DFT results

Crystal  Space group  System  Functional  Result
FeCo5Ga6  Immm  (110) surface  r2SCAN  vacuum work function 4.5 eV
AgCuF3  P2_1/c, #14  -  r2SCAN+U+rVV10  E_form -1.6 eV/atom